DFT results

When Y/Ta co-substituted Pca2₁ HfO2 (Y on 6.25% of cation sites, Ta on 6.25% of cation sites) (uniform cation-plane-crossing switching path through Pbcm (oxygen crosses), (001) film, ε_biax = +2%, one quasirandom Hf28Y2Ta2O64 cell) is calculated with r²SCAN+rVV10, the mean travel of the anions relative to the cations is 0.727 Å and the effective charge of an anion over its travel is -2.09 e.
We ran r²SCAN+rVV10 on La/Ta co-substituted Pca2₁ ZrO2 (La on 6.25% of cation sites, Ta on 6.25% of cation sites) ((001) layer under equibiaxial strain of 0%, one Zr28La2Ta2O64 special quasi-random cell, domain-wall-free polarization reversal through the tetragonal phase) and found that its mean travel of the anions relative to the cations is 0.555 Å and its effective charge of an anion over its travel is -1.97 e.